| crystal | functional | computed KS band gap (PbFCl prototype structure) [eV] |
|---|---|---|
| half-Heusler ZrNiSn | the relaxation of a second structure type (r²SCAN) | 0.00 |
| half-Heusler MgPtSb | the relaxation of a second structure type (r²SCAN) | 0.00 |